1. Ge₉Pd₂₅ [P3̄]: r2SCAN volumetric mass density 10.88 g/cm3, decomposition energy ΔE_d (compound minus competing phases) 15 meV/atom, cohesive energy E_c 4.48 eV atom⁻¹, N(E_F) 0.38 per eV per atom